DFT results

We ran rev-vdW-DF2 on SiClF3 adsorbed on Ru/Si-terminated CsCl-type RuSi(110) and found that its F–Si bond distance in the adsorbate is 1.58 angstrom and its Si–Cl bond distance in the adsorbate is 2.02 angstrom.
When a polar o-phase (Pca21) ZrO2 (011) film with 8 layers of metal ions and vacuum on both sides (polar c axis, coverage of 3 HF per 38 Å² on each face) is calculated with PBEsol on r2SCAN+rVV10 geometries (remark: not checked against measurements; includes the effect of the field from its faces' net charge; rough, as the bare film leaves this phase), the energy of adsorption on the initially bare film, per HF (negative when energetically favoured) is -1.512 eV.
When wurtzite AlN with Be on 4.17% of the cation sites and Hf on 4.17% of the cation sites (stress-free, one quasi-random Al44Be2Hf2N48 cell, single domain) is calculated with LDA (remark: not checked against measurements), the elastic stiffness C11 is 377 GPa, the elastic stiffness C12 is 144 GPa, the elastic stiffness C13 is 119 GPa, the elastic stiffness C33 is 340 GPa and the elastic stiffness C44 is 111 GPa.
We ran r2SCAN on an O atom (bonded to 1 Ga and 3 Zn; 3.00 Å from the defect) at an O vacancy holding two H (charge 0; as two H on metals; the missing O was bonded to 1 Ga and 2 Zn; nearest metals Zn at 1.8 Å, Zn at 1.9 Å, Ga at 2.4 Å, Zn at 3.3 Å and Ga at 3.3 Å) in In-Ga-Zn oxide (amorphous, 1:1:4 metal atomic ratio) (remark: not checked against measurements; a learned potential made the glass; with the core hole its sign may differ) and found that its O 1s BE shift (initial state only) vs. mean O BE of the defect-free film is -0.42 eV and its initial-state oxygen 1s core-electron binding energy minus that of the same atom without the defect is -0.04 eV.
We ran LAK on r2SCAN geometries on an O atom (bonded to 1 In, 1 Ga and 2 Zn; 2.99 Å from the defect) at interstitial H (charge -1; as H on metal; nearest metals Zn at 1.6 Å, Zn at 1.9 Å, Zn at 2.8 Å, Zn at 3.0 Å and In at 3.1 Å) in In-Ga-Zn oxide (amorphous, 2:1:3 metal atomic ratio) (remark: such values missed their lab check; a learned potential made the glass; the structure isn't a minimum in HSE06; usually not the lowest form at this charge) and found that its C_Q (e²qQ/h) of ¹⁷O is -3.47 MHz.
When Mo cluster with 2 atoms on Ru(0001) (most favorable lying-down configuration) is calculated with r2SCAN+rVV10, the shortest Mo-Mo distance in the cluster is 3.00 angstrom, the nearest-neighbour distance to surface Ru is 2.29 angstrom, the Q_Bader of the cluster is 0.89 e, the net spin magnetization of the cluster by Hirshfeld partitioning is 0.0 μB and the adhesion energy relative to the free cluster frozen in its supported geometry (positive = bound) is 8.79 eV.
We ran r2SCAN on S at the coincidence-site interface formed by joining Cu(111) to Ti(0001) (A = 0.66 nm² per solute, coincidence lattice of 4:3 surface meshes, azimuthal rotation 30°, Ti strained by -0.6% and -0.6%) (remark: this method missed its lab check; an idealized interface, with no sites tried inside the Ti; the conductor would break within itself first) and found that its Δ(2γ_int) per solute atom in the Rice-Wang model, solute on the Cu fracture surface (negative = embrittling) is -0.93 eV and its Δ(2γ_int), solute on the Cu fracture surface is -0.22 J/m2.
When tricarbonyl(trimethylenemethane)ruthenium adsorbed on α-cristobalite SiO2(101) with 4.9 Cl per nm² (1.63 nm² cell, gas at 10 Pa) is calculated with transition-state theory on r2SCAN+rVV10 (remark: not checked against measurements), the log10 of the equilibrium fractional coverage by the intact molecule at 250 °C, ignoring reactions is -9.5.
When *Mo(CO)3 → *Mo(CO)2 + *CO on the Si-terminated (112) facet of tetragonal-phase MoSi2 is calculated with harmonic transition-state theory on rev-vdW-DF2 (remark: this method missed its lab check on barriers), the log10(k_1/s⁻¹), forward step, T = 200 °C is 5.3, the log10(k_1/s⁻¹), forward step, T = 300 °C is 6.6, the log10(k_1/s⁻¹), forward step, T = 400 °C is 7.5 and the log10 of the reverse rate coefficient in s⁻¹ per surface site at 300 °C, for unit coverages of the reacting species is 10.9.
When the reaction Ru(acac)3* + H* → Ru(acac)2* + Hacac* on Al-terminated RuAl(100) (Hacac: acetylacetone (enol), acac: acetylacetonate) is calculated with harmonic transition-state theory on RPBE//rev-vdW-DF2 (remark: the path may rise further; only an estimate, as no saddle converged), the log10 k_fwd (s⁻¹ per site, unit coverages) at 200 °C is 9.8, the log10 k_fwd (s⁻¹ per site, unit coverages) at 300 °C is 10.2, the log10 k_fwd (s⁻¹ per site, unit coverages) at 400 °C is 10.5 and the log10 of the reverse rate coefficient in s⁻¹ per surface site at 300 °C, for unit coverages of the reacting species is -21.3.
When CH2N(C)CH2 adsorbed on Ni-terminated δ-Ni2Si(100) (axes b < a < c) is calculated with rev-vdW-DF2 (remark: this method missed its lab check), the energy of formation from CH4(g), NH3(g) and H2(g) is 4.50 eV.
We ran r2SCAN+rVV10 on an F atom (bonded to Al of the surface) of reacted HF (split into F (on Al) and H (on O)) on amorphous Al2O3 bearing 7.2 OH groups per square nanometer (0.90 nm⁻² coverage) (remark: one small patch, and a learned potential made the glass; the surface is metastable, as it has a lower form; other products may be lower) and found that its F–Al bond length to the surface is 1.71 angstrom and its height h above the top non-H atom of the adsorbate-free slab is 0.6 angstrom.
We ran LAK on r2SCAN geometries on an O atom (bonded to 2 In and 2 Zn; 3.47 Å from the defect) at an O vacancy holding two H (charge 0; as two H on metals; the missing O was bonded to 3 In and 1 Ga; nearest metals Ga at 1.9 Å, In at 2.3 Å, In at 2.6 Å, In at 2.6 Å and Ga at 3.3 Å) in In-Ga-Zn oxide (amorphous, 2:1:2 metal atomic ratio) (remark: such values missed their lab check; a learned potential made the glass) and found that its C_Q (e²qQ/h) of ¹⁷O is -2.17 MHz.
When gaseous EtCOOH (name: propionic acid) is calculated with B2GP-PLYP-D3(BJ)//ωB97X-D3(BJ), the IE_v is 10.76 eV and the adiabatic ionization energy (AIE) is 10.36 eV.
When adsorbed atomic H on the (111) surface of Cu [Fm-3m] (unreconstructed, with the B step (close-packed, with a triangular microfacet), on the vicinal (332) surface with terraces 11.7 Å wide, one H per 7.6 Å of step, with H at the step, bonded to 2 Cu of the step's foot, 1 Cu of the terrace and 1 Cu of the step's edge) is calculated with PBEsol, the height h above the ideal (unrelaxed) step edge is -0.99 angstrom, the lateral distance from the unrelaxed step edge (positive towards the lower terrace) is 1.51 angstrom and the closest H-Cu contact is 1.80 angstrom.
When the gas-phase reaction SiH3N(CH3)2 → HN(CH3)2 + SiH2 is calculated with CCSD(T)//PBE0-D3(BJ) (remark: the same calculation in ωB97M-V missed its lab check on main-group barriers), the activation enthalpy at 298 K (one step) is 276.2 kJ mol⁻¹.